Compound, Case, Theory, Remark, Result
clean alpha-Al2O3 (0001), "ordered monolayer of the sulfonic acid C18H38O3S (R-SO3H → RSO3* + H*, R = octadecyl, H* on a surface anion), 3.41 molecules per nm², 2 per cell", optB88-vdW on rev-vdW-DF2 geometries, this kind of calculation missed its lab check; such changes were mostly too negative, "work function shift relative to the uncoated surface, from the vacuum potential step in the absence of band bending -0.12 eV"
bare anatase TiO2(101), "ordered monolayer of the carboxylic acid C3H6O2 (R-COOH → RCOO* + H*, R = ethyl, H* on a surface anion), 3.45 molecules per nm², 2 per cell", BEEF-vdW on rev-vdW-DF2 geometries, this kind of calculation missed its lab check; such changes were mostly too negative, "work function shift relative to the uncoated surface, from the vacuum potential step in the absence of band bending -1.29 eV"
bare Ta(110) surface, "ordered monolayer of the phosphonic acid C6H7O3P (R-PO(OH)2 → RPO3H* + ½ H2, R = phenyl), 4.35 molecules per nm², 2 per cell", rev-vdW-DF2, this kind of calculation missed its lab check; such changes were mostly too negative, work function change upon coating -2.79 eV
bare (001) surface of the monoclinic polymorph of HfO2, "ordered monolayer of the sulfonic acid C18H38O3S (R-SO3H → RSO3* + H*, R = octadecyl, H* on a surface anion), 2.53 molecules per nm², 2 per cell", optB88-vdW on rev-vdW-DF2 geometries, this kind of calculation missed its lab check; such changes were mostly too negative; includes a rearrangement of the surface, "work function shift relative to the uncoated surface, from the vacuum potential step in the absence of band bending -1.29 eV"
bare Cu(100) surface, "ordered monolayer of the amine C18H39N (R-NH2 → RNH2*, R = octadecyl), 3.94 molecules per nm², 1 per cell", r2SCAN+rVV10 on rev-vdW-DF2 geometries, this kind of calculation missed its lab check; such changes were mostly too negative, work function change upon coating -2.46 eV
bare Mo(110), "ordered monolayer of the alkyne C6H10 (R-C≡CH → RCC* + ½ H2, R = butyl), 4.77 molecules per nm², 1 per cell", r2SCAN+rVV10 on rev-vdW-DF2 geometries, this kind of calculation missed its lab check; such changes were mostly too negative, work function change upon coating -0.92 eV
bare W(110) surface, "ordered monolayer of the thiol C12H10S (R-SH → RS* + ½ H2, R = biphenyl-4-yl), 3.54 molecules per nm², 1 per cell", rev-vdW-DF2, this kind of calculation missed its lab check; such changes were mostly too negative, work function change upon coating -1.48 eV
bare Co(0001), "ordered monolayer of the sulfonic acid C8H18O3S (R-SO3H → RSO3* + ½ H2, R = octyl), 3.17 molecules per nm², 1 per cell", r2SCAN+rVV10 on rev-vdW-DF2 geometries, this kind of calculation missed its lab check; such changes were mostly too negative, work function change upon coating -0.06 eV
pristine TiN(100), "ordered monolayer of the phosphonic acid C12H27O3P (R-PO(OH)2 → RPO3H* + ½ H2, R = dodecyl), 3.2 molecules per nm², 2 per cell", r2SCAN+rVV10 on rev-vdW-DF2 geometries, this kind of calculation missed its lab check; such changes were mostly too negative, work function change upon coating 0.45 eV
α-cristobalite SiO2(101) (4.9 single silanols/nm²), "ordered monolayer of the aminosilane C15H35NSi (O-H* + R-SiMe2(NMe2) → O-SiMe2R* + HNMe2, R = undecyl), 2.45 molecules per nm², 2 per cell", optB88-vdW on rev-vdW-DF2 geometries, this kind of calculation missed its lab check; such changes were mostly too negative, "work function shift relative to the uncoated surface, from the vacuum potential step in the absence of band bending -0.74 eV"
bare Ru(0001) surface, "ordered monolayer of the alkyne C20H38 (R-C≡CH → RCC* + ½ H2, R = octadecyl), 3.97 molecules per nm², 1 per cell", optB88-vdW on rev-vdW-DF2 geometries, this kind of calculation missed its lab check; such changes were mostly too negative; noisy by about 0.05 eV, work function change upon coating -1.24 eV
bare Au(111) surface, "ordered monolayer of the phosphonic acid C12H27O3P (R-PO(OH)2 → RPO3H* + ½ H2, R = dodecyl), 4.58 molecules per nm², 1 per cell", optB88-vdW on rev-vdW-DF2 geometries, this kind of calculation missed its lab check; such changes were mostly too negative; noisy by about 0.05 eV; without the herringbone reconstruction, work function change upon coating -1.18 eV
β-Si3N4(0001) with 6.0 OH and 6.0 NH per nm², "ordered monolayer of the aminosilane C10H17NSi (O-H* + R-SiMe2(NMe2) → O-SiMe2R* + HNMe2, R = phenyl), 2 molecules per nm², 1 per cell", BEEF-vdW on rev-vdW-DF2 geometries, this kind of calculation missed its lab check; such changes were mostly too negative, "work function shift relative to the uncoated surface, from the vacuum potential step in the absence of band bending -1.10 eV"